First-principles data

cubic GaSb [F-43m], recoiling Sb atom, bonded to 4 Ga, 144-atom cell at 0 K, kicked along [0.32 -0.48 1], 26° from pointing at a bonded neighbour, on a line that passes 1.2 Å from the Ga atom 2.4 Å ahead, one trajectory after a recoil of 11.9 eV / r2SCAN molecular dynamics / number of vacant Ga sites left: 1 / number of vacant Sb sites left: 0.00 / number of atoms left out of place (interstitial, shifted or on another element's site): 1 / number of atoms that took a like atom's site: 0.00 / final distance of the struck atom from its site: 0.3 Å